{"compound": "WZrS4", "space_group": "P2/m", "method": "r2SCAN+D3(BJ)", "mean bond length between the W site and its 6 nearest neighbours [Å]": 2.438}
{"compound": "Co2Ta", "space_group": "Fd-3m", "system": "(001) in-plane biaxial strain of -0.75%", "method": "PBEsol", "crystal density [g/cm^3]": 13.65, "mean distance to the closest neighbouring atom [Å]": 2.466, "shortest Co–X distance (X in the first shell) [Å]": 2.331, "longest Co–X distance (X = first-shell neighbor) [Å]": 2.348, "perpendicular strain ε_⊥ along the (001) normal [%]": 0.692, "measured": "unstrained Co2Ta (α, MgZn2 type, P63/mmc): density 12.73 g/cm³ (X-ray density, X-ray diffraction)"}
{"compound": "CaSrBa2Se3S", "space_group": "Pm", "method": "HSE06", "unit cell dimension a [Å]": 7.737, "lattice constant b [Å]": 4.457, "lattice parameter c [Å]": 7.757, "crystal density [g/cm^3]": 4.423, "mean distance to the closest neighbouring atom [Å]": 3.091}
{"compound": "LaLu2Co2B2O3", "space_group": "I4/mmm", "method": "PET-MAD-S 1.6 (machine-learned potential)", "Hill-averaged shear modulus G_H [GPa]": 80.23, "aggregate Young's modulus Y (VRH) [GPa]": 201.8, "second-order elastic constant C11 [GPa]": 269.6, "second-order elastic constant C12 [GPa]": 98.17, "second-order elastic constant C13 [GPa]": 79.32, "second-order elastic constant C33 [GPa]": 210.2}
{"compound": "Ti2SiPTe2", "space_group": "P-4m2", "method": "r2SCAN+rVV10", "ΔH_f [eV/atom]": -0.81}
{"compound": "MnCu2Zn", "space_group": "P4/mmm", "system": "-1% biaxial strain in the (001) plane", "method": "PBEsol", "perpendicular strain ε_⊥ along the (001) normal [%]": 1.524}
{"compound": "GaAu", "space_group": "P21/m", "method": "PBEsol", "mean bond length between the Ga site and its 7 nearest neighbours [Å]": 2.730}
{"compound": "marcasite iron disulfide", "system": "uniaxially strained by +2.4% along [010]", "method": "PBEsol", "electron effective mass [m_0]": 1.47}
{"compound": "Ga3InAsSb3", "space_group": "Amm2", "method": "r2SCAN+D3(BJ)", "remark": "doubtful", "589 nm extinction coefficient": 1.291}
{"compound": "CoZn2Nb", "space_group": "P4/mmm", "method": "HSE06", "remark": "without LO-TO splitting", "maximum zone-center phonon frequency (no LO-TO splitting) [cm^-1]": 295}
{"compound": "Pt5ScAs", "space_group": "P4/mmm", "method": "rMS-RPBEl", "ΔH_f [eV/atom]": -0.78}
{"compound": "Zn3Be3Se4Te2", "space_group": "P3m1", "method": "SevenNet-0 (machine-learned potential)", "Hill-averaged shear modulus G_H [GPa]": 22.33, "aggregate Young's modulus Y (VRH) [GPa]": 59.80, "second-order elastic constant C11 [GPa]": 95.11, "second-order elastic constant C12 [GPa]": 48.45, "second-order elastic constant C13 [GPa]": 41.00, "second-order elastic constant C33 [GPa]": 107.0}
{"compound": "CH7N7O4", "space_group": "Pc", "method": "r2SCAN+D3(BJ)", "remark": "doubtful", "hole effective mass m_h* harmonically averaged over directions [m_0]": 4.683}
{"compound": "thiourea (CH4N2S) phase VI", "method": "r2SCAN+D3(BJ)", "average volume per atom [Å³/atom]": 10.4}
{"compound": "InSc2", "space_group": "I4/mmm", "method": "r2SCAN", "density of states within about 0.2 eV of the Fermi energy [states/eV per atom]": 1.124, "average electron speed at the Fermi level [10⁵ m/s]": 2.353}
{"compound": "AlZn2Co3", "space_group": "I4/mmm", "method": "PET-OMat-S (machine-learned potential)", "lowest zone-center optical phonon frequency (negative if imaginary) [cm^-1]": 97.69}
{"compound": "AcLi2NaP2", "space_group": "P-3m1", "system": "uniaxially strained by -1.6% along [0001]", "method": "HSE06", "mean lateral strain ε_lat [%]": 0.312}
{"compound": "CuNiNa2As2", "space_group": "P-6m2", "method": "PBEsol", "ΔH_f [eV/atom]": -0.18}
{"compound": "CS2 (carbon disulfide)", "space_group": "R-3c", "method": "TASK", "remark": "doubtful", "electron effective mass [m_0]": 3.78}
{"compound": "InMo3C2", "space_group": "P63/mmc", "method": "PBEsol", "second-order elastic constant C33 [GPa]": 352.6, "second-order elastic constant C44 [GPa]": 86.24, "Poisson's ratio (Hill)": 0.309, "polycrystalline P-wave velocity [km s⁻¹]": 6.182, "polycrystalline transverse sound velocity [km s⁻¹]": 3.248, "θ_D from elastic constants [K]": 460.4}
{"compound": "VHf3N", "space_group": "Pm-3m", "method": "PBEsol", "incompressibility [GPa]": 177}
{"compound": "NbBi2KO6", "space_group": "R3", "method": "TASK", "strong optical absorption onset E_onset at 10 μm⁻¹ [eV]": 4.151, "reflectance at 589 nm [%]": 14.37, "refractive index at 589 nm": 2.221, "589 nm extinction coefficient": 0.000, "refractive index at 193 nm": 2.315, "193 nm extinction coefficient": 1.409}
{"compound": "GeSi7C2", "space_group": "Imm2", "method": "PBEsol", "unit cell dimension a [Å]": 3.447, "lattice constant b [Å]": 18.42, "lattice parameter c [Å]": 4.908, "crystal density [g/cm^3]": 3.125, "mean distance to the closest neighbouring atom [Å]": 2.087, "shortest C–X distance (X in the first shell) [Å]": 1.936}
{"compound": "CsInS2", "space_group": "R-3m", "method": "r2SCAN", "electron effective mass [m_0]": 0.24}
{"compound": "AlLuB2O6", "space_group": "R-3", "system": "+2.4% biaxial strain parallel to (0001), zero out-of-plane strain", "method": "r2SCAN", "strong optical absorption onset E_onset at 10 μm⁻¹ [eV]": 6.779, "reflectance at 589 nm [%]": 8.156, "refractive index at 589 nm": 1.800, "589 nm extinction coefficient": 0.000, "refractive index at 193 nm": 2.236, "193 nm extinction coefficient": 0.035}
{"compound": "Mg2HgSe2Te", "space_group": "Cm", "method": "HSE06", "computed E_g^dir [eV]": 1.887}
{"compound": "La2Bi2O4I3Br", "space_group": "I4mm", "method": "OFR2", "computed bandgap energy [eV]": 1.94}
{"compound": "Ni3Pt3FeMn", "space_group": "C2/m", "method": "SevenNet-0 (machine-learned potential)", "average volume per atom [Å³/atom]": 13.2}
{"compound": "In4Ga2Se5S", "space_group": "P3m1", "system": "at 8 GPa", "method": "HSE06+D3", "unit cell dimension a [Å]": 3.741, "lattice parameter c [Å]": 22.93, "crystal density [g/cm^3]": 6.128, "mean distance to the closest neighbouring atom [Å]": 2.495, "shortest In–X distance (X in the first shell) [Å]": 2.461, "longest In–X distance (X = first-shell neighbor) [Å]": 2.684}
{"compound": "AlInTe2", "space_group": "I-42d", "method": "HSE06", "computed E_g^dir [eV]": 2.071, "hole effective mass m_h* harmonically averaged over directions [m_0]": 0.488}
{"compound": "BaYSe2F", "space_group": "P4/mmm", "method": "PBEsol", "incompressibility [GPa]": 60}
{"compound": "Y5N", "space_group": "R-3m", "system": "uniaxially strained by -2.25% along [1-100]", "method": "HSE06", "average volume per atom [Å³/atom]": 26.6}